Calculated properties

LuAl3 [P63/mmc]; LDA (VWN); DOS within ~0.2 eV of EF 0.362 states/eV per atom
SiC (101̄0) surface [P6₃/mmc, no. 194], film thickness 7.5 Å; PBE+D3(BJ); work function φ 6.0 eV; vs expt.: SiC (alpha, P63mc): work function = 4.6 eV (300 K)
TiMoCu2 [Pmn21], (100) surface, 8.8 Å film; PBE; mean nearest-neighbour (NN) spacing 2.506 Å; slab thickness d between the centres of the outermost atoms 7.402 Å; shortest interatomic distance 2.423 Å
NbWGe₂Si₂ [Cm, no. 8]; PBEsol; formation energy per atom -0.3 eV atom⁻¹
GaAl₃As₄ [C2/m, no. 12], -1.2% biaxial strain in the (112̄0) plane; PBE; DOS within ~0.4 eV of EF 0.291 states/eV per atom
InSb [P3m1, no. 156], aluminum substituting for indium, substituted fraction x = 1/18; PBEsol (remark: doubtful); ΔE_sub 0.0 eV
Hf3CN2 [P2/m], H substituting for N (site 1 of 3), 1 in 8; PBE; DOS within ~0.4 eV of EF 0.247 states/eV per atom
fcc Fe (001) surface [Fm3̄m, no. 225], film thickness 5.2 Å; PBEsol (remark: not the ground state); theoretical E_gap 0.0 eV; vs expt.: bulk Fe (gamma, Fm-3m): band gap = 0 eV (metallic, no gap)